Formula; Symmetry; Functional; Result
CuAlGeS₄; I-4; r2SCAN; "elastic constant C11 74.3 GPa; elastic constant C12 28.2 GPa; elastic constant C13 44.8 GPa; elastic constant C33 84.9 GPa; elastic constant C44 45.0 GPa; elastic constant C66 36.5 GPa"
yttrium oxytungstate; P2₁2₁2₁; r2SCAN; "elastic constant C44 64.1 GPa; elastic constant C55 63.7 GPa; elastic constant C66 71.0 GPa"
Sb₆O₇(SO₄)₂; Ccc2; r2SCAN; "elastic constant C44 29.0 GPa; elastic constant C55 22.7 GPa; elastic constant C66 33.8 GPa"
ordered Sr₁.₅Ca₀.₅CuO₃; Cm; r2SCAN and HSE06; "elastic constant C44 51.5 GPa; elastic constant C55 53.1 GPa; elastic constant C66 82.2 GPa; elastic constant C15 19.6 GPa; elastic constant C25 11.5 GPa; elastic constant C35 -4.3 GPa"
AgAlTeSe; I2₁2₁2₁; r2SCAN+rVV10 and r2SCAN; "elastic constant C44 20.1 GPa; elastic constant C55 19.2 GPa; elastic constant C66 24.0 GPa"
Sc₃AlO₆; Cmc2₁; r2SCAN; "elastic constant C44 66.9 GPa; elastic constant C55 65.9 GPa; elastic constant C66 34.9 GPa"
YBiNi₂O₆; R3; r2SCAN+U and HSE06; elastic constant C15 -5.6 GPa
SrAg2GeSe2S2; C2; r2SCAN; elastic constant C46 -0.4 GPa